Within DFT (r2SCAN), the PdCu8 (100) surface (I4/mmm) (slab thickness = 15.3 Å) (remark: doubtful) is found to have a density of states within about 0.2 eV of the Fermi level of 0.350 states/eV per atom. the Sr4Zn (101) surface (I4/m) (slab thickness = 7.5 Å) was studied in BEEF-vdW, where its density of states within about 0.2 eV of the Fermi level equals 1.265 states/eV per atom. A free-standing 2D crystal of Hf2ZrTiTe8 (C2/m) (thickness 1 layer) was studied in DFT (LDA), where its density of states within about 0.2 eV of the Fermi level equals 0.329 states/eV per atom. Ag5Al (Cmmm) was studied in HISS, where its density of states within about 0.2 eV of the Fermi level equals 0.241 states/eV per atom. The (110) surface of Y4AuAl3 (P4/mmm) (10.1 Å film) was studied in TM, where its density of states within about 0.2 eV of the Fermi level equals 0.684 states/eV per atom. Within r²SCAN+rVV10, the (10-10) surface of C14 TiCr2 (P63/mmc) (12.5 Å film) is found to have a density of states within about 0.2 eV of the Fermi level of 0.945 states/eV per atom. the Ru6Al5P (001) surface (Immm) (slab thickness = 6.3 Å) was studied in HSE12s, where its density of states within about 0.2 eV of the Fermi level equals 0.389 states/eV per atom. the InGaBSb3 (100) surface (Imm2) (slab thickness = 8.3 Å) was studied in DFT (r2SCAN), where its density of states within about 0.2 eV of the Fermi level equals 0.130 states/eV per atom. Within r²SCAN+SOC, the MoPt4 (100) surface (I4/m) (slab thickness = 15.5 Å) is found to have a density of states within about 0.2 eV of the Fermi level of 0.782 states/eV per atom. the PtCu2Al (100) surface (I-4m2) (slab thickness = 3.7 Å) was studied in DFT (r2SCAN) (remark: doubtful), where its density of states within about 0.2 eV of the Fermi level equals 0.405 states/eV per atom. the RhAuGa3 (110) surface (C2/m) (slab thickness = 4.4 Å) was studied in DFT (r2SCAN), where its density of states within about 0.2 eV of the Fermi level equals 0.358 states/eV per atom. Within vdW-DF-cx, the La2Pd2SiAs (11-20) surface (P-6m2) (slab thickness = 10.7 Å) is found to have a density of states within about 0.2 eV of the Fermi level of 0.653 states/eV per atom.